{"compound": "CaSbO₃", "space_group": "C2/m", "system": "fixed BaSbO₃ cell", "method": "r²SCAN", "calculated smallest direct gap [eV]": 2.107}